Calculated properties

With ωB97M-V//ωB97X-D3(BJ), we obtain for the gas-phase dissociation CH3I⁺ → CH2I + H⁺ (remark: not checked against measurements) a dissociation energy at 0 K of 8.44 eV.
Calculations on the gas-phase dissociation PH(NHMe)2⁺ → P(NHMe)2 + H⁺ with ωB97M-V//ωB97X-D3(BJ) (remark: not checked against measurements) yield a dissociation energy at 0 K of 9.07 eV.
Calculations on the gas-phase dissociation RhCp(CO)(N2)⁺ → RhCp(CO) + N2⁺ with ωB97M-V//ωB97X-D3(BJ) (remark: not checked against measurements; a ground state's spin is unsure) yield a dissociation energy at 0 K of 10.02 eV.
With ωB97M-V//ωB97X-D3(BJ), we obtain for the gas-phase dissociation GeCpCl3⁻ → GeCl3 + Cp⁻ (remark: not checked against measurements) a dissociation energy at 0 K of 2.21 eV.
Calculations on the gas-phase dissociation Mo(SiMe3)F5⁺ (rearranged) → MoF5⁺ + SiMe3 with ωB97M-V//ωB97X-D3(BJ) (remark: not checked against measurements) yield a dissociation energy at 0 K of 5.58 eV.
Calculations on the PtCl + CO⁺ product channel in the gas-phase dissociation of PtCl(CO)⁺ with ωB97M-V//ωB97X-D3(BJ) (remark: not checked against measurements) yield a dissociation energy at 0 K of 6.75 eV.
Calculations on the dissociation of gas-phase BF2(OH2)⁺ into BF(OH2)⁺ and F with ωB97M-V//ωB97X-D3(BJ) (remark: not checked against measurements) yield a dissociation energy at 0 K of 7.36 eV.
With ωB97M-V//ωB97X-D3(BJ), we obtain for the gas-phase dissociation FeCp(CO)2⁺ → Fe(CO)2⁺ + Cp (remark: not checked against measurements) a dissociation energy at 0 K of 3.29 eV.